Simulation summary

With PBE0-D3(BJ)/SMD//B3LYP-D4 with no outer waters, we obtain for the aqueous equilibrium [Sn(H2O)5]²⁺ + NH3 ⇌ [Sn(NH3)(H2O)5]²⁺ (remark: the same calculation in ωB97M-V/SMD missed its lab check; the method's mean absolute error on like measurements is 8.8 log units) a binding constant expressed as log10 K at 25 °C of 5.5.

With rev-vdW-DF2, we obtain for MoCp2Cl2 adsorbed on Mo(110) (remark: some starts fell apart, so it may be short-lived) a Mo–H bond length in the adsorbate of 1.79 Å, a d_max(C-H) within the adsorbate of 1.26 Å and a d_max(Mo-Cl) within the adsorbate of 2.55 Å.

With RPA@PBEsol//r2SCAN+rVV10, we obtain for the reaction 1/2 F2(g) → F(surface) on initially bare Si0.5Ge0.5(100), with buckled dimers (p(2×2)), after adsorbing 1.6 F per nm² (surface unit cell of 1.23 nm²) (remark: r2SCAN+rVV10 missed its lab check on metals; one random arrangement of the alloy) a coverage-averaged reaction energy, 0 → this coverage of -4.42 eV.

Calculations on a silver substitutional (Ag(Si)) in Si (charge -2, spin 1/2, about C1 symmetry, nucleus: Si with 3 Si at 2.31 to 2.36 Å and 1 Ag at 2.40 Å, 3.79 Å from the atom with the most spin) with HSE06 (remark: the isotropic part lacks core polarization) yield an isotropic hyperfine constant a(²⁹Si) of -99.5 MHz and an anisotropic ²⁹Si hyperfine constant b (A∥ = a + 2b) of -16.2 MHz.

With r2SCAN, we obtain for (O2)_i in amorphous In–Ga–Zn–O (In:Ga:Zn = 3:1:1) (charge 0, as a triplet O2 molecule, with O bonded to no metal, and O bonded to In at 2.61 Å) (remark: a learned potential made the glass) a bond length d(O-O) of 1.215 Å, a maximum harmonic wavenumber ν̃_max of the defect atoms, host held fixed of 1487 cm⁻¹ and a mean QTAIM charge of those O atoms of -0.09 e.

With DD-r2SCAN, we obtain for an oxygen vacancy (V(O)) in baddeleyite (O2Zr) (O site surrounded by 4 Zr atoms averaging 2.21 Å away, m_tot(q = 0) = 0 μB, m_tot(q = -1) = 1 μB) (remark: such values missed their lab check) a Franck-Condon photoionization energy for electron release from charge -1 of 1.36 eV.

Calculations on carbon in an interstitial position (C(i)) in alpha-quartz O2Si (total magnetic moment 1 μB for q = +1 and 0 μB for q = 0) with HSE06 (remark: one charge is never the lowest (negative U); the same atoms are lower as another defect) yield a mass-weighted atomic displacement between the relaxed +1 and 0 charge states of 1.57 amu^½ Å and a largest atom displacement on changing charge state, +1/0 of 0.12 Å.

Calculations on an O atom (neighbours Zn at 1.96 Å (which has 4 O), In at 2.17 Å (6 O), In at 2.26 Å (6 O), In at 2.28 Å (6 O)) in amorphous In-Ga-Zn-O (In:Ga:Zn = 5:1:3) (defect-free, melt-quenched sample 1) with LAK ΔSCF on r2SCAN geometries (remark: not checked against measurements; a learned potential made the glass) yield a core-electron binding energy shift ΔCEBE of O 1s from the O mean in the defect-free film of -0.03 eV.

With r2SCAN, we obtain for an Mo atom dissolved interstitially in amorphous Ta2O5 (q = +6, E_F = E_g/2 above the VBM, average of the lowest-energy sites of all cells) (remark: not checked against measurements; a learned potential made the glass) an incorporation energy with respect to bulk Mo of -1.72 eV and an E_sol (ref. free Mo atom) of -7.33 eV.

Calculations on a hydrogen substitutional on nitrogen (H(N)) in beta-N4Si3 (N(2c) site on the threefold axis, neutral, off-center H, defect concentration 1 × 10²⁰ cm⁻³, directionally averaged) with r2SCAN + T-matrix and Boltzmann transport (remark: this method missed its lab check; this method makes the pure crystal's conductivity far too high; rough, as an atom is too loosely held to be harmonic) yield a κ_lat at 300 K with the defects modeled as pure mass disorder of 192 W/m·K and a phonon thermal conductivity at 300 K with defect-induced force-constant changes but no mass difference of 79.3 W/m·K.

With LAK on r2SCAN geometries, we obtain for an O atom (bonded to 1 In, 1 Ga and 2 Zn; 2.79 Å from the defect) at an O vacancy holding one H (charge -1; as H on metal; the missing O was bonded to 1 In, 1 Ga and 1 Zn; nearest metals Ga at 1.9 Å, Zn at 1.9 Å, In at 2.2 Å, In at 3.5 Å and Ga at 3.5 Å) in amorphous In-Ga-Zn-O (In:Ga:Zn = 2:1:2) (remark: such values missed their lab check; a learned potential made the glass; it may ionize in a larger cell; metals trap two of the electrons, and in HSE06 such forms are almost never as stable as charge +1) a ¹⁷O quadrupolar coupling constant C_Q of 3.40 MHz.

Calculations on monoclinic (P21/c) ZrO2 with Gd on 3.12% and Ga on 3.12% of cation sites and compensating vacancies on 1.56% of O sites (fully relaxed, single Zr30GdGaO63 SQS) with LDA (remark: not checked against measurements) yield a short lattice constant of the pseudocubic cell of 5.096 Å, an intermediate axis length of the pseudocubic unit cell of 5.175 Å and a largest pseudocubic lattice parameter of 5.250 Å.